Simulation summary

We ran r²SCAN+rVV10 on rhombohedral Y8GeBi3Te4 [R-3m] and found that its mean ε2 over 800–2500 nm (interband only, no Drude term) is 2.2.